Computed values

crystal  symmetry  functional  shortest Pt–Zn distance [Å]  shortest La–Pt distance [Å]
Zn2PtLa  Cmcm, no. 63  r2SCAN  2.67  2.85